Calculations on a surface Ge atom (bonded to 3 Si, and to Sn of the adsorbate; 0.5 Å below the adsorbate-free surface's top heavy atom) beside reacted Sn(NMe2)4 (split into C6H18N3Sn (on Ge and Si) and C2H6N (on Si)) on clean, dimerized Si0.5Ge0.5(100) with p(2x2) dimer buckling (adsorbed at an areal density of 0.82/nm²) with r²SCAN+rVV10 (remark: one random arrangement of the alloy; other products may be lower) yield a shortest bond length Ge-Si of 2.41 Å, a longest bond length Ge-Si of 2.44 Å and a bond length Ge-Sn (to the adsorbate) of 2.66 Å.
Calculations on Pt_Mg in MgO (overall spin moment 0 μB when the defect charge is +2, 1 μB when it is +1) with HISS + one-dimensional multiphonon theory with HSE06 coupling (remark: the carrier changes its orbital on the way; from an extrapolated curve; other routes probably dominate; such values missed their lab check badly, and real capture can be far faster) yield a direct multiphonon capture cross-section at 300 K (electron capture at charge +2) of 6.3e-20 cm².
With ωB97X-D3(BJ), we obtain for the reactant complex of the gas-phase abstraction AlH(CH3)2 + O → AlH(CH2)(CH3) + OH (triplet) an entropy at 298 K and 1 bar relative to the separated reactants of -100.8 J/(mol K), a Al-O distance (additional bond between the two reactants) of 1.75 Å, a Al-O Mayer bond order (additional bond between the two reactants) of 1.08, a total Hirshfeld charge on the first reactant's atoms of 0.30 e and a net spin population on the first reactant's atoms of 1.04.
With r2SCAN, we obtain for an O atom (bonded to 4 In at 2.10 to 2.26 Å) in In-Zn-O in the amorphous phase (In:Zn at. ratio 5:1) (pristine, quenched model 4) (remark: such values missed their lab check; a learned potential made the glass) a quadrupole coupling C_Q of ¹⁷O of 1.38 MHz and a field-gradient asymmetry η of 0.18.
With G0W0@ωB97X-D3(BJ)//ωB97X-D3(BJ), we obtain for gaseous SiF2Cl (name: chlorodifluorosilyl radical) (remark: not checked against measurements) a binding energy of occupied level 7 (counted from the highest, with levels of like energy grouped) of 16.5 eV, a binding energy of occupied level 8 (counted from the highest, with levels of like energy grouped) of 17.0 eV, a binding energy of occupied level 9 (counted from the highest, with levels of like energy grouped) of 17.4 eV, a binding energy of occupied level 10 (counted from the highest, with levels of like energy grouped) of 18.2 eV, a binding energy of occupied level 11 (counted from the highest, with levels of like energy grouped) of 19.9 eV and a binding energy of occupied level 12 (counted from the highest, with levels of like energy grouped) of 26.3 eV.
With rev-vdW-DF2, we obtain for Ti(OiPr)4 adsorbed on bare TiN(111), ending in Ti (coverage 0.68 per nm², intact) (remark: may include a change of the slab's magnetic state; at best metastable, as a reacted form is lower in r2SCAN+rVV10) a shortest bond from adsorbate Ti to surface Ti of 2.67 Å.
With DD-r²SCAN, we obtain for the complex formed by a C vacancy and a vanadium dopant on a Si site in 4H-SiC (hh configuration (C at an h site, Si at an h site), magnetic moment 1 μB in charge state 0 and 0 μB in charge state -1) (remark: the spin is unsure; a lower electronic state was found; the carrier changes its orbital on the way; from an extrapolated curve; such barriers missed their lab check, and real ones can be far lower) a classical capture barrier from the configuration-coordinate curves (hole capture at charge -1) of 0.86 eV.
With RPBE on rescaled r²SCAN geometries, we obtain for an unsupported 1.18-nm-thick nanosheet with (111) faces, made of Mo (Im-3m, #229) (13 atomic layers thick, top surface covered by an ordered chlorine overlayer at 5.8 atoms nm⁻²) a density of states at the Fermi level (per atom of the conductor) of 0.689 states/(eV atom).
Calculations on P on Si's site near the interface of nitrided SiO2 on the polar faces of 4H-SiC (interface 1, nitrided SiO2 against the Si face ((0001)) of 4H-SiC, 3.3 Å into the 4H-SiC) with TASK (remark: one site in one model; shallow levels aren't counted) yield a stable charge with the Fermi level at the VBM of 4H-SiC of 1 e and a stable charge with the Fermi level at the CBM of 4H-SiC of -1 e.
Calculations on a C atom (in C5CrO5; bonded to O and Cr; C-O 1.15 Å, C-Cr 1.89 Å; one of 4 alike) of the adsorbed product of the step Cr(CO)6 → Cr(CO)5* + CO on α-cristobalite SiO2(101) with 4.9 single silanols per nm² (coverage 0.61 per nm²) with r²SCAN on r²SCAN+rVV10 geometries (remark: the product may have lower forms; less sure, as electrons probably drifted into a level that the hole pulls down) yield a Bader charge of C (with the core hole, counting its charge) of 0.36 e and an adsorbate's gain of Bader electrons with the core hole (which overstates the charge transfer) of 0.08.
Calculations on the transition state of the gas-phase abstraction Ti(CH3CH(CH3)O)4 + CH3 → Ti(CH3CH(CH3)O)3(CH3C(CH3)O) + CH4 (on the S = 1/2 spin surface) with ωB97X-D3(BJ) yield a magnitude of the imaginary frequency of 1391 cm-1, a total Hirshfeld charge on the first reactant's atoms of 0.03 e and a net spin population on the first reactant's atoms of 0.45.
With PBEsol, we obtain for perovskite-type BaTiO3 in which 1 Ba are replaced by La and 1 Ba by K, per 8 formula units (lowest-energy config. found, stress = 0, SG Cm, pseudocubic a ≤ b ≤ c) (remark: not checked against measurements) a lattice constant a of 3.961 Å, a lattice constant b of 3.961 Å, a lattice constant c of 3.976 Å, a volume per formula unit of 62.37 Å³, a mean bond angle at the anions that join octahedra of 172.4 degrees and a largest deviation of a cell angle from 90° of 0.1 degrees.
Calculations on the recoil ejection of F from the surface of initially bare cubic TaN(100), then modified (added F: 1.3 per nm²) (T = 0 K, cell area A = 0.77 nm², outward recoil ⊥ surface, outermost F bound to 1 surface Ta) with r²SCAN molecular dynamics (remark: not checked against measurements; the fragment may still share charge with the slab where its flight was stopped; from the kinematics of one elastic head-on hit from behind, so not a sputtering threshold) yield a minimum He ion energy to give the threshold recoil of 10.6 eV, a minimum Ne ion energy to give the threshold recoil of 6.12 eV, a minimum Ar ion energy to give the threshold recoil of 7.00 eV, a minimum Kr ion energy to give the threshold recoil of 10.1 eV, a minimum Xe ion energy to give the threshold recoil of 13.8 eV and a minimum electron energy to give the threshold recoil of 50.4 keV.
Calculations on a Zn atom (bonded to 5 O; 3.30 Å from the defect) at interstitial H (charge -1; as a hydroxyl; nearest metals Ga at 2.4 Å, Ga at 2.4 Å, Zn at 2.6 Å, Ga at 3.2 Å and Ga at 3.3 Å) in InGaZnO4 quenched into the amorphous state at 3 K ps⁻¹ with r2SCAN (remark: such values missed their lab check; a learned potential made the glass; it may ionize in a larger cell; metals trap two of the electrons, and in HSE06 such forms are almost never as stable as charge +1) yield a quadrupole coupling C_Q of ⁶⁷Zn of 13.4 MHz and a field-gradient asymmetry η of 0.88.
With r²SCAN+rVV10, we obtain for a short-circuited TiB2(0001)/Ga0.67Sc0.33N(0001)/TiB2(0001) capacitor with a wurtzite film and B-terminated electrodes (8 cation planes thick, ordered alloy with zigzag chains of the rarer cation, AlB2-type TiB2 strained to fit the film, single domain, at the interface that the polarization points toward) (remark: not checked against measurements; the electrode is strained by up to 5.3%; an electrode reconstructed; an interface reacted) a distance from the film's outermost cations to the electrode's first plane of 2.21 Å, a buckling of the electrode's first plane of 0.03 Å, a Bader charge of the nearer half of the electrode of -4.02 e/nm², a mean Bader charge of the film's outermost N of -1.64 e and a greatest height of the film's N beyond its outermost cations of -0.66 Å.
Calculations on the Zr_Al–Si_Al center in α-Al2O3 (charge +1, spin 1/2, about C1 symmetry, nucleus: O with 4 Al at 1.89 to 1.99 Å, 3.05 Å from the atom with the most spin) with DD-PBE0 on HSE06 geometries (remark: this charge is never the stable one) yield an isotropic ¹⁷O hyperfine coupling a of -9.45 MHz, an axial ¹⁷O hyperfine coupling b (A∥ = a + 2b) of -1.18 MHz, a quadrupole coupling eQVzz/h of ¹⁷O of 2.48 MHz and a net spin on the atom (in its Voronoi cell) of 0.012 electrons.